DFT results

| compound | space group | method | result |
|---|---|---|---|
| Na3BiSiO4(CO3) | P21/m | DFT (r2SCAN) | C–O nearest-neighbor distance 1.28 angstrom; Si–O nearest-neighbor distance 1.63 angstrom; Bi–O nearest-neighbor distance 2.20 angstrom; Na–O nearest-neighbor distance 2.32 angstrom |
| NaHgUBr₆ | P3̄1c, No. 163 | r²SCAN+rVV10 | U–Br nearest-neighbor distance 2.72 angstrom; Na–Br nearest-neighbor distance 2.95 angstrom; Hg–Br nearest-neighbor distance 3.23 angstrom |
| RbRuCl₆ | R3̄m, No. 166 | r²SCAN+rVV10 | Ru–Cl nearest-neighbor distance 2.30 angstrom; Rb–Cl nearest-neighbor distance 3.41 angstrom |
| Co₁₀GeB₃ | Fm3̄m, No. 225 | DFT (r2SCAN) | Co–B nearest-neighbor distance 2.04 angstrom; Co–Ge nearest-neighbor distance 2.33 angstrom |
| ErHBrCl | P3̄m1, No. 164 | r²SCAN+rVV10 | Er–H nearest-neighbor distance 2.14 angstrom; Er–Cl nearest-neighbor distance 2.75 angstrom; H–Br nearest-neighbor distance 2.86 angstrom |
| Lu5Si3 | P63/mcm | DFT (r2SCAN) | Lu–Si nearest-neighbor distance 2.82 angstrom |
| Zr₂Rh₂In | P4/mbm, No. 127 | DFT (r2SCAN) | Zr–Rh nearest-neighbor distance 2.70 angstrom; Rh–In nearest-neighbor distance 2.95 angstrom |
| Ba₂ScP₂ | Ibam, No. 72 | r²SCAN+rVV10 | Sc–P nearest-neighbor distance 2.59 angstrom; Ba–P nearest-neighbor distance 3.22 angstrom |